- polar orthorhombic (Pca21) HfO2 with N on 1.56% of the anion sites and H on 1.56% of the anion sites, stress-free, Hf32O62NH cell, single domain, axis 1 the long one and 3 along the polarization as counted from fluorite: HSE06 (remark: not checked against measurements) piezoelectric coefficient e33 -1.11 C/m², piezoelectric coefficient e31 -1.75 C/m², piezoelectric coefficient e32 -1.36 C/m², piezoelectric coefficient e15 -0.29 C/m², piezoelectric coefficient e24 0.51 C/m²